Simulation summary

r2SCAN predicts that GaP (110) (film 9.6 angstroms in thickness) (remark: doubtful: it includes the strain energy of another functional's geometry) has a surface energy of 0.93 J/m2. When it is measured, the surface energy is 1.9 J/m² (zinc-blende, (110) face).

revPBE gives rhombohedral FePt [R-3m] a net magnetic moment of 1.57 μB/atom. Experiment gives FePt (L1_0, P4/mmm) a saturation moment per atom of 1.7 μB (approximate value, magnetometry).

PET-OMat-S (machine-learned potential) gives monoclinic LiAgNb2Te6 [C2/m] a volume of 26.3 Å³/atom.

PBE predicts that NaCl-type InAs (remark: doubtful) has a density of states within about 0.4 eV of the Fermi level of 0.519 states/eV per atom.

PBEsol gives orthorhombic MgHf2O5 (001) [Cmcm] (film 10.4 angstroms in thickness) an electron affinity of 1.80 eV.

GFN1-xTB (tight binding) gives a 2D sheet of ZrSeS a mean electron effective mass of 1.42 m_e.

PBEsol predicts that rhombohedral Ce2NAs [R-3m] has a lattice constant a of 3.764 Å, a lattice constant c of 19.35 Å, a density of 7.745 g/cm³, a mean distance to the nearest neighbour of 2.631 Å and a shortest distance between two atoms of 2.546 Å.

PBE gives a neutral Ge self-interstitial (Ge_i) in monoclinic BeGeAsP [Pm] (simulation box of 32 atoms) a density of states within about 0.4 eV of the Fermi level of 0.171 states/eV per atom.

rev-vdW-DF2 gives a Br dopant on a Te site (Br_Te) in trigonal TiPtSe2Te2 [P-3m1] (x_Br = 25%) a lattice constant a of 3.743 Å, a lattice constant c of 11.78 Å, a mean distance from the doped site to its 3 nearest neighbours of 2.691 Å and a change in volume per atom of -0.651 %.

PBE predicts that InScO3 [C2/m] has a volume of 13.1 Å³/atom.

PBE gives Co3PdAg5Sn3 [P3m1] (remark: doubtful: it includes the strain energy of another functional's geometry) a formation energy of 0.18 eV/atom.

PET-OMAD-S (machine-learned potential) gives orthorhombic WMo (010) [Pmm2] (film 6.7 angstroms in thickness) a surface energy of 3.32 J/m2.

PBE+D3(BJ) gives a neutral missing Se atom (V_Se) (site 5 of 5) in monoclinic Pt3TeSe5 [Cm] (simulation box of 27 atoms) a mean outward shift of the defect site's first shell of neighbours of 0.025 Å and a largest shift of a host atom of 0.135 Å.

PBE predicts that rhombohedral SnGeSeTe (11-20) [R3m] (film 19.1 angstroms in thickness) has a surface energy of 0.26 J/m2.

LDA gives a neutral missing Si atom (V_Si) (site 1 of 5) in rhombohedral SnSi13 [R3] (simulation box of 42 atoms) (remark: doubtful) a net spin moment of the cell of 0.251 μB and a largest spin moment on one atom of 0.040 μB.

AM05 gives a neutral missing Hf atom (V_Hf) in rhombohedral MgHf [R-3m] (32-atom cell, Hf-rich growth conditions) (remark: doubtful: it includes the strain energy of another functional's geometry) a formation energy of 2.26 eV.

MACE-MPA-0 (machine-learned potential) gives tetragonal Sr4Hf2ZrTiO12 [P4/m] a highest zone-centre vibration of the computed cell of 813.4 cm⁻¹.

r2SCAN gives tetragonal InGaTe5 (100) [I-4] (film 15.9 angstroms in thickness) an ionization energy of 5.68 eV.

MACE-MPA-0 (machine-learned potential) predicts that a Cl dopant on a S site (Cl_S) in trigonal WMoSTe3 [P3m1] (1 out of 4) (remark: doubtful: it includes the strain energy of another functional's geometry) has a substitution energy of 0.69 eV.

PBEsol predicts that a sheet of Bi2PV3C6 has a mean distance to the nearest neighbour of 1.941 Å, a height between the outermost atoms of 3.544 Å, a lattice constant a of 5.587 Å, a mean distance from Bi to its 3 nearest neighbours of 2.298 Å and a mean distance from P to its 3 nearest neighbours of 1.824 Å.

PBEsol gives orthorhombic SiO2 (010) [Pna21] (film 14.1 angstroms in thickness) a mean distance to the nearest neighbour of 1.601 Å, a distance between the film's outermost nuclei of 12.99 Å and a shortest distance between two atoms of 1.520 Å.

vdW-DF-C09 predicts that cuprite Cu2O has a calculated smallest direct gap of 0.544 eV. As measured, Cu2O (Pn-3m) has a band gap of 2.17 eV (0 K).

r2SCAN gives the (101) surface of SnSi2 [I41/amd] (8.0 Å film, hydrogen-capped) a surface energy relative to the bulk and H2 molecules of 0.200 J/m².

PBEsol gives orthorhombic SiC [Imm2] a lattice constant a of 3.090 Å, a lattice constant b of 9.354 Å, a lattice constant c of 4.508 Å, a density of 3.066 g/cm³, a mean distance to the nearest neighbour of 1.754 Å and a mean distance from C to its 4 nearest neighbours of 1.812 Å. In the lab, SiC (4H, P63mc) shows a density of 3.208 g/cm³ (288 K).

PBEsol gives tetragonal FeRu (110) [P4/mmm] (film 9.1 angstroms in thickness) (remark: doubtful) a calculated band gap of 0.00 eV.

PBEsol gives a neutral missing P atom (V_P) in rhombohedral Nb3CP2 [R32] (simulation box of 24 atoms) (remark: doubtful) a density of states within about 0.4 eV of the Fermi level of 0.576 states/eV per atom.

EAM (force field) predicts that tetragonal Fe3Co2Al [P4/mmm] has a volume of 12.1 Å³/atom.

PBE gives cubic MoCo3 (111) [Pm-3m] (film 4.1 angstroms in thickness) a work function of 4.95 eV.

rev-vdW-DF2 gives the (001) surface of alpha-MgH2 [P42/mnm] (12.0 Å film) (remark: doubtful: it includes the strain energy of another functional's geometry) a surface energy of 0.82 J/m2.

HSE06@PBE predicts that orthorhombic Rb4MoSe2S2 [Cmm2] (remark: doubtful: the k-points may have missed a band edge, or a crossing of bands) has a calculated band gap of 1.39 eV.

PBEsol gives a neutral O vacancy (site 4 of 4) in SiGe3O8 [C2] (24-atom cell, from the pure elements) a formation energy of 3.99 eV.

EAM (force field) predicts that tetragonal W7Ta [P-4m2] has a volume of 16.8 Å³/atom.